RPBE gives the (100) face of WCu₄O₅ (I-4) (remark: relaxed again into space group I-4m2, with a volume 30% larger than its try's) an adsorption energy of CO by RPBE of -1.29 eV.

RPBE predicts that the (0001) face of In₃Ta₆C₄ (P-3m1) has an adsorption energy of CO by RPBE of -0.06 eV.

RPBE predicts that the (0001) face of InTa₂C (R-3m) (slab: large) has an adsorption energy of CO by RPBE of -0.01 eV.

RPBE gives the (211) surface of LaPd6ThS8 (Pm-3) an adsorption energy of CO by RPBE of -0.83 eV.

RPBE gives the (100) face of Sc₂LiTe₄ (Fd-3m) an adsorption energy of CO by RPBE of -0.48 eV, an adsorption energy of COOH by RPBE of -0.19 eV and an adsorption energy of CO less that of COOH by RPBE of -0.29 eV.

RPBE gives the (001) surface of Ca2Hg5In (Pmmn) (remark: relaxed again to a volume 14% larger than its try's) an adsorption energy of CO by RPBE of -0.33 eV.

RPBE predicts that the (001) surface of WAl3 (C2/m) (slab: large) has an adsorption energy of CO by RPBE of -0.44 eV.

RPBE gives the (001) face of Ir₃Y₄ (I4/mmm) (slab: large) an adsorption energy of CO by RPBE of -1.89 eV.

RPBE gives the (001) surface of Rh6InAl4Sn (Immm) an adsorption energy of CO by RPBE of -0.18 eV.

RPBE gives the (102) surface of NiCuSb2 (Pmma) an adsorption energy of CO by RPBE of -0.82 eV.

RPBE predicts that the (0001) face of CoGe₂As₄ (P-3m1) has an adsorption energy of CO by RPBE of -0.01 eV.

RPBE gives the (112) face of SnTiRh₂ (I4/mmm) an adsorption energy of CO by RPBE of -1.19 eV.

RPBE gives MgNi4Zn5Ge2 (Imma) (remark: relaxed again to a volume 9% larger than its try's) an adsorption energy of CO by RPBE of -1.15 eV.

RPBE predicts that the (11-20) face of Sn₃GeTe₄ (R3m) (remark: relaxed again to a volume 9% larger than its try's) has an adsorption energy of CO by RPBE of -0.01 eV.

RPBE predicts that the (010) surface of ScHf2GeSi2 (Cmcm) (slab: large) has an adsorption energy of CO by RPBE of -0.54 eV.

RPBE gives HfCuCsSe₃ (Cmcm) (slab: large) (remark: relaxed again to a volume 11% larger than its try's) an adsorption energy of CO by RPBE of -0.69 eV.

RPBE predicts that Al₃ZnCu₂PdRh (R3m) has an adsorption energy of CO by RPBE of -1.23 eV.

RPBE predicts that the (11-21) surface of LaIrIn (P-62m) has an adsorption energy of CO by RPBE of -1.80 eV.

RPBE predicts that the (001) face of AlGa₂Ir₂ (I4/mmm) has an adsorption energy of CO by RPBE of -0.81 eV.

RPBE predicts that the (0001) face of In₂Bi₂Se₅ (P-3m1) has an adsorption energy of CO by RPBE of -0.01 eV.

RPBE gives the (001) face of Ir₃Pd₂Te₉ (Cmcm) an adsorption energy of CO by RPBE of -0.53 eV, an adsorption energy of COOH by RPBE of 0.03 eV and an adsorption energy of CO less that of COOH by RPBE of -0.56 eV.

RPBE predicts that the (311) face of InNi₂O₄ (Fd-3m) has an adsorption energy of CO by RPBE of -0.81 eV.

RPBE predicts that the (110) face of Ga₆MoHf (Cmmm) has an adsorption energy of CO by RPBE of -1.77 eV.

RPBE predicts that the (0001) face of Ru₃Mn (P6₃/mmc) (slab: large) has an adsorption energy of CO by RPBE of -1.66 eV.